Simulation summary

With r²SCAN+rVV10, we obtain for NH₄BAsO₄F (Cc, monoclinic) an elastic constant C44 of 23.9 GPa, an elastic constant C55 of 24.1 GPa, an elastic constant C66 of 35.8 GPa, an elastic constant C15 of 2.1 GPa, an elastic constant C25 of -1.3 GPa and an elastic constant C35 of -1.2 GPa.
Calculations on Mg₂Rh₅SiB₂ (P4/mbm, tetragonal) with r2SCAN yield an elastic constant C11 of 356 GPa, an elastic constant C12 of 164 GPa, an elastic constant C13 of 123 GPa, an elastic constant C33 of 441 GPa, an elastic constant C44 of 92.9 GPa and an elastic constant C66 of 111 GPa.
Calculations on La₄Ni₃C₅ (C2/m, monoclinic) with r2SCAN yield an elastic constant C46 of -5.9 GPa.
With r2SCAN, we obtain for Ta₂WCu (P4/mmm, tetragonal) an elastic constant C11 of 313 GPa, an elastic constant C12 of 208 GPa, an elastic constant C13 of 157 GPa, an elastic constant C33 of 313 GPa, an elastic constant C44 of 49.9 GPa and an elastic constant C66 of 58.7 GPa.